Calculated properties

crystal, case, method, remark, log10 of the rate constant of the reverse reaction in s⁻¹ at 250 °C
pristine W(110), "reaction HfCl4 → HfCl3* + Cl*, 1.13 nm² cell, gas at 10 Pa", transition-state theory on r2SCAN+rVV10, this method missed its lab check on sticking probabilities; other bonds change too, 12.2